DFT results

PBEsol gives Ca₂AgY (P4mm, No. 99) (at the lattice parameters of Ca₂MgY) a theoretical band gap of 0.00 eV.

vdW-DF2 gives Sc₂Te₂S (R3̄m, No. 166) (remark: without LO-TO splitting) a top optical phonon of 250 cm-1.

PBEsol predicts that ScAlB₄ (P6/mmm, No. 191) (SL with (m, n) = (2, 2)) has a density of states within about 0.4 eV of the Fermi level of 0.190 states/eV per atom.

HSE06 predicts that SrPt2Hg3 (P6/mmm) (+3.38% shear strain between [0001] and [11-20]) (remark: without LO-TO splitting) has a top optical phonon of 165 cm-1.

BEEF-vdW gives zirconium disulfide (P6₃mc, No. 186) (ε_biax = -3% in the (0001) plane) a lowest optical phonon at the zone centre (negative if imaginary) of 15.29 cm⁻¹.

PET-MAD-S 1.6+D3(BJ) (machine-learned potential) gives CsZnAs (C2/m) (at 4 GPa) a volume of 27.6 Å³/atom.

SOGGA gives VRuNi₂ (P4/mmm, No. 123) an elastic Debye temperature of 545.4 K.

RPA@r2SCAN gives CrP2 (P-6m2) an energy of formation of -0.35 eV/atom.

PBEsol predicts that ordered Ga₀.₇₅Al₀.₂₅P (R3m, No. 160) (under uniaxial strain of -1.6% in the [0001] direction) has a lattice constant a of 3.862 Å, a lattice constant c of 37.11 Å, a density of 3.741 g/cm³, a mean distance to the nearest neighbour of 2.339 Å, a shortest distance from Al to its first shell of neighbours of 2.344 Å and a longest distance from Al to its first shell of neighbours of 2.354 Å.

SevenNet-0 (machine-learned potential) gives Mn₄Fe₂SiGe₅ (Immm, No. 71) a volume of 14.8 Å³/atom.

r2SCAN+D3(BJ)-ATM gives Zn₇S₆Te (Imm2, No. 44) a volume of 20.5 Å³/atom.

r2SCAN predicts that Ca₃In₂Ge (Cmmm, No. 65) has an energy of formation of -0.60 eV/atom.

LDA gives Fe7Pt (Im-3m) a net moment of 2.11 μB/atom.

r2SCAN gives CsNa₂LaI₆ (R3, No. 146) a volume of 45.7 Å³/atom.

PET-OMat-S (machine-learned potential) predicts that La₂NiZn (Amm2, No. 38) (at a pressure of 6 GPa) (remark: without LO-TO splitting) has a top optical phonon of 198 cm-1.

HSE06 predicts that Co₂Pt₈ZnCd (I4/mmm, No. 139) has a volume of 15.0 Å³/atom.